Calculated properties

Crystal; Symmetry; Theory; Remark; Energy of formation [eV/atom]
TaTiFe4; F-43m, No. 216; AM05; -; -0.29
Ba2CuO3; Immm; mBEEF; -; -2.21
Al3PAsSb; P3m1, No. 156; DFT (PBEsol); -; -0.31
MgHfIr2; Fm-3m, No. 225; AM05; -; -0.78
NaSr2AcTe3Se; Pm, No. 6; hybrid DFT (HSE06); -; -1.84
Y2Se2Te; Immm, No. 71; OFR2; doubtful: it includes the strain energy of another functional's geometry; -1.87
Ca2ZnWO6; I4/m, No. 87; DFT (PBEsol); -; -2.50
Ba2AgAu4As3; P-4m2, No. 115; DFT (r2SCAN); -; -0.59